Computed values

## Zr2Mn3Fe (space group Ama2)
r2SCAN meta-GGA results
magnetic moment: 0.0 μB/atom

## Ga5Ge2 (space group No. 123)
r2SCAN meta-GGA results
magnetic moment: 0.0 μB/atom

## Nb2O7Tl2 pyrochlore
r2SCAN meta-GGA results
magnetic moment: 0.0 μB/atom

## Bi4As2S3 (space group P3m1)
r²SCAN+rVV10 results
magnetic moment: 0.0 μB/atom

## SrLa2ZnO5 (space group I4/mcm)
r2SCAN meta-GGA results
magnetic moment: 0.0 μB/atom

## rhombohedral AlBiO3 (space group No. 161)
r2SCAN meta-GGA results
magnetic moment: 0.0 μB/atom

## FeInTeO6 (space group P-421m)
r2SCAN meta-GGA results
magnetic moment: 0.0 μB/atom

## Co2O5Sb2 (space group No. 92)
r²SCAN+U+rVV10 results
magnetic moment: 0.0 μB/atom

## Sc2GeS5 (space group Cmmm)
r²SCAN+rVV10 results
magnetic moment: 0.0 μB/atom

## BaGe2N5Nb (space group No. 14)
r²SCAN+rVV10 results
magnetic moment: 0.0 μB/atom

## F6MnTc (space group No. 13)
r²SCAN+U results
magnetic moment: 0.0 μB/atom

## Au3Fe3MoSnZn (space group No. 99)
r2SCAN meta-GGA results
remark: the magnetic order is undecided
magnetic moment: 0.9 μB/atom

## ordered In0.5Al0.5OHF2 (space group No. 74)
HSE06 hybrid DFT results
magnetic moment: 0.0 μB/atom

## NbMoMn3P5 (space group Pmma)
r²SCAN+rVV10 results
magnetic moment: 0.0 μB/atom

## FeNi2O6Sb (space group No. 146)
r²SCAN+U results
magnetic moment: 0.1 μB/atom

## B2BeFe (space group No. 38)
DFT (PBEsol) results
remark: the magnetic order is undecided
magnetic moment: 0.0 μB/atom

## SiF4 (silicon(IV) fluoride) (space group No. 217)
r²SCAN+D4 results
magnetic moment: 0.0 μB/atom

## baddeleyite-type titanium(IV) oxide (space group No. 14)
r2SCAN meta-GGA results
magnetic moment: 0.0 μB/atom

## BiScTe3 (space group No. 129)
r²SCAN+rVV10 results
magnetic moment: 0.0 μB/atom

## Fe3K4MnO8 (space group No. 81)
HSE06 hybrid DFT results
magnetic moment: 0.1 μB/atom

## F5IrTi (space group No. 129)
r²SCAN+U results
remark: the magnetic order is undecided
magnetic moment: 0.1 μB/atom

## CaFIrO3 (space group No. 60)
r2SCAN meta-GGA results
magnetic moment: 0.0 μB/atom

## BaTiS3 (space group Pnma)
r²SCAN+rVV10 results
magnetic moment: 0.0 μB/atom

## In2O5Ta (space group No. 65)
r2SCAN meta-GGA results
magnetic moment: 0.0 μB/atom